Crystal	Symmetry	Functional	Result
monoclinic La3AuC	C2/m	r2SCAN meta-GGA	V_zz at the Au nucleus -24.3 ×10²¹ V/m²; η_Q(Au) 0.23; absolute value of eQV_zz/h at the gold nucleus 322 MHz; highest-frequency Au NQR line 162 MHz; η_Q(C) 0.07
hexagonal Sc6PtSb2	P-62m	r2SCAN meta-GGA	V_zz at the Pt nucleus 25.5 ×10²¹ V/m²; η_Q(Pt) 0.00; absolute value of eQV_zz/h at the antimony nucleus 7.00 MHz; highest-frequency Sb NQR line 2.10 MHz
tetragonal Ta2Pt9In	P4/mmm	r2SCAN meta-GGA	V_zz at the Ta nucleus -0.41 ×10²¹ V/m²; absolute value of eQV_zz/h at the tantalum nucleus 31.2 MHz; highest-frequency Ta NQR line 6.69 MHz
rhombohedral KIrF6	R-3	r2SCAN meta-GGA	V_zz at the Ir nucleus 46.4 ×10²¹ V/m²; η_Q(Ir) 0.21
tetragonal HgTl2Pb2	I4/mmm	r2SCAN meta-GGA	V_zz at the Hg nucleus -2.18 ×10²¹ V/m²; η_Q(Hg) 0.00; absolute value of eQV_zz/h at the mercury nucleus 20.4 MHz; highest-frequency Hg NQR line 10.2 MHz
orthorhombic AuSnIrS3	Cmcm	r2SCAN meta-GGA	V_zz at the Ir nucleus -9.70 ×10²¹ V/m²; η_Q(Ir) 0.96; absolute value of eQV_zz/h at the iridium nucleus 191 MHz; highest-frequency Ir NQR line 109 MHz
FeNiPtCu	I-4m2	r2SCAN meta-GGA	V_zz at the Pt nucleus 2.96 ×10²¹ V/m²; η_Q(Pt) 0.00
tetragonal Pd15PtIn4	P4/mmm	r2SCAN meta-GGA	V_zz at the Pt nucleus -7.60 ×10²¹ V/m²; η_Q(Pt) 0.00